Simulation summary

[r2SCAN] rhombohedral calcium platinum germanide Ca3Pt8Ge (space group R3m, rhombohedral): ε2 at 3 eV excluding the intraband (Drude) term = 13, ε2 at 5 eV excluding the intraband (Drude) term = 6.3
[r2SCAN] tetragonal barium magnesium silicide BaMg6Si2 (space group P4/mmm, tetragonal): ε2 at 3 eV excluding the intraband (Drude) term = 11, ε2 at 5 eV excluding the intraband (Drude) term = 2.7